Calculated properties

According to SOGGA, a (100)-oriented surface of V-Mo-Ru compound VMoRu (P4/nmm, No. 129) (film thickness 12.1 Å) (remark: doubtful: it includes the strain energy of another functional's geometry) has a surface energy γ of 3.32 J/m^2.
At the HSE06 level, a (010)-oriented surface of lanthanum yttrium scandium oxide LaY2ScO6 (Cm, No. 8) (film thickness 5.6 Å) shows a surface energy γ of 1.19 J/m^2.
According to PBEsol, a (001)-oriented surface of Pd-Au compound Pd2Au (C2/c, No. 15) (film thickness 9.2 Å) has a surface energy γ of 1.37 J/m^2.
According to PBEsol, the (11-20) surface of Ti2Cr2CN3 (R-3m) (5.9 Å film) (remark: doubtful) has a surface energy γ of 2.38 J/m^2.
According to r²SCAN+rVV10, the (11-20) surface of CdHg2ZnS4 (P3m1) (4.0 Å film) (remark: doubtful: it includes the strain energy of another functional's geometry) has a surface energy γ of 0.35 J/m^2.
According to HISS, the (110) surface of Gd2AgZn (P4/mmm) (7.6 Å film) (remark: doubtful: it includes the strain energy of another functional's geometry) has a surface energy γ of 1.05 J/m^2.
At the PBEsol level, a (11-20)-oriented surface of RuTlTeO6 (P312, No. 149) (film thickness 5.3 Å) shows a surface energy γ of 0.44 J/m^2.
According to LDA, a (110)-oriented surface of Ta-Ni-Al compound TaNiAl2 (P4/mmm, No. 123) (film thickness 6.0 Å) (remark: doubtful: it includes the strain energy of another functional's geometry) has a surface energy γ of 2.24 J/m^2.
According to rev-vdW-DF2, a (11-20)-oriented surface of Ru-Ir-Pd compound RuIrPd (P3m1, No. 156) (film thickness 8.1 Å) (remark: doubtful: it includes the strain energy of another functional's geometry) has a surface energy γ of 2.89 J/m^2.
According to PBEsol, a (100)-oriented surface of vanadium silicide V3Si2 (P4/mbm, No. 127) (film thickness 6.3 Å) has a surface energy γ of 2.89 J/m^2.
According to r²SCAN+D3(BJ), the (11-20) surface of V2AlN (P63/mmc) (7.1 Å film) has a surface energy γ of 2.94 J/m^2.
According to PBEsol, a (110)-oriented surface of Sr-Mg-Ag compound Sr2MgAg (P4/mmm, No. 123) (film thickness 5.5 Å) has a surface energy γ of 0.48 J/m^2.
According to r2SCAN, a (10-10)-oriented surface of Y-Cu-Pb compound YCuPb (P6_3mc, No. 186) (film thickness 11.8 Å) has a surface energy γ of 1.41 J/m^2.
According to PBEsol, a (11-20)-oriented surface of strontium iridium gallium oxide SrIrGaO6 (P312, No. 149) (film thickness 5.1 Å) has a surface energy γ of 0.65 J/m^2.
At the PBEsol+SOC level, a (010)-oriented surface of zirconium manganese germanide ZrMnGe (Pnma, No. 62) (film thickness 3.7 Å) shows a surface energy γ of 2.18 J/m^2.
At the HSE06 level, the (10-10) surface of BeZn2STe2 (P63mc) (6.9 Å film) shows a surface energy γ of 0.23 J/m^2.